monoclinic GeMoSe3Te (Pm) / rev-vdW-DF2 / formation energy -0.15 eV per atom
rhombohedral TiSHCl (R3m), -0.8% biaxial strain in the (0001) plane / rVV10 / volume 14.8 Å³ per atom
triclinic Sn3Sr8GeP8 (P1) / r2SCAN (remark: doubtful: it includes the strain energy of another functional's geometry) / formation energy -0.95 eV per atom
Hf2CoSi2 (C2/m), +1.5% biaxial strain in the (001) plane / SevenNet-0 (machine-learned potential) / energy relative to the unstrained cell 5.070 meV/atom / mean in-plane stress, positive in tension 3.372 GPa
1T-NbS2 (P-3m1) / HSE06+D3(BJ) / volume 17.7 Å³ per atom
high-temperature tetragonal NiLa2O4 / vdW-DF-cx (remark: not the ground state) / density of states within about 0.2 eV of the Fermi level 0.238 states/eV per atom / spin polarisation near the Fermi level -19.46 % / largest spin moment on one atom 0.659 μB; vs expt.: NiLa2O4 (phase not stated): ordered moment 1.68 μB (for Ni, neutron diffraction)
tetragonal Ti3Hf2CN4 (I4mm), -3% biaxial strain in the (110) plane / r2SCAN / density of states within about 0.2 eV of the Fermi level 0.334 states/eV per atom / energy relative to the unstrained cell 42.08 meV/atom / mean in-plane stress, positive in tension -22.67 GPa
tetragonal Au4Ni3 (I4/mmm), -2.4% uniaxial strain along [100] / PBEsol / lattice constant c 25.15 Å / density 16.17 g/cm³ / mean distance to the nearest neighbour 2.564 Å / shortest distance from Au to its first shell of neighbours 2.634 Å / longest distance from Au to its first shell of neighbours 3.061 Å / mean transverse strain 1.165 %